Calculated properties

With PBEsol on HSE06 geometries, we obtain for the Ca–Ti complex (Ca_{Al}–Ti_{Al}) in wurtzite AlN (space group P63mc, hexagonal) (charge -1, spin 1/2, about Cs symmetry, nucleus: Al with 4 N at 1.86 to 1.90 Å, 3.15 Å from the atom with the most spin, mean of 2 alike) (remark: the isotropic part lacks core polarization) a ²⁷Al isotropic hyperfine coupling constant of 17.9 MHz and an axial part b of the aluminum-27 hyperfine interaction (A∥ = A_iso + 2b) of 1.11 MHz.

Calculations on the C–C complex (C_{O}–C_{O}) in α-Al2O3 (charge -1, spin 1/2, about C1 symmetry, nucleus: Al with 5 O at 1.87 to 2.05 Å and 1 C at 1.92 Å, 2.76 Å from the atom with the most spin) with PBEsol on HSE06 geometries (remark: the isotropic part lacks core polarization) yield a ²⁷Al isotropic hyperfine coupling constant of 183 MHz and an axial part b of the aluminum-27 hyperfine interaction (A∥ = A_iso + 2b) of 9.02 MHz.

With PBEsol on HSE06 geometries, we obtain for the Al–P complex (Al_{Ge}–P_{Ge}) in alpha-quartz GeO2 (space group P3121, trigonal) (charge +1, spin 1/2, about C1 symmetry, nucleus: Al with 4 O at 1.69 to 1.85 Å, part of the defect, 1.85 Å from the atom with the most spin) (remark: HSE06, which gave the structure, may spread the hole too far; the isotropic part lacks core polarization) a ²⁷Al isotropic hyperfine coupling constant of -25.4 MHz and an axial part b of the aluminum-27 hyperfine interaction (A∥ = A_iso + 2b) of 0.37 MHz.

Calculations on Al on Zr's site next to interstitial H in HfZrO4 (space group Pc) (polar orthorhombic phase, Hf and Zr in alternate (001) planes, charge -1, spin 1/2, about C1 symmetry, nucleus: Al with 6 O at 1.88 to 2.04 Å, part of the defect, 3.91 Å from the atom with the most spin) with PBEsol on HSE06 geometries (remark: this charge is never the stable one; the isotropic part lacks core polarization) yield a ²⁷Al isotropic hyperfine coupling constant of 0.46 MHz and an axial part b of the aluminum-27 hyperfine interaction (A∥ = A_iso + 2b) of 0.28 MHz.

With PBEsol on HSE06 geometries, we obtain for the Al–F complex (Al_{Ga}–F_{N}) in wurtzite GaN (charge +1, spin 1/2, about Cs symmetry, nucleus: Al with 1 F at 1.81 Å and 3 N at 1.85 to 1.86 Å, part of the defect, 3.56 Å from the atom with the most spin) (remark: this charge is never the stable one; the isotropic part lacks core polarization) a ²⁷Al isotropic hyperfine coupling constant of 3.54 MHz and an axial part b of the aluminum-27 hyperfine interaction (A∥ = A_iso + 2b) of 1.52 MHz.

With PBEsol on HSE06 geometries, we obtain for Al on Si's site next to Sn on Si's site in alpha-quartz SiO2 (space group P3221) (charge 0, spin 1/2, about C1 symmetry, nucleus: Al with 4 O at 1.69 to 1.82 Å, part of the defect, 1.82 Å from the atom with the most spin) (remark: HSE06, which gave the structure, may spread the hole too far; the isotropic part lacks core polarization) a ²⁷Al isotropic hyperfine coupling constant of -24.7 MHz and an axial part b of the aluminum-27 hyperfine interaction (A∥ = A_iso + 2b) of 0.35 MHz.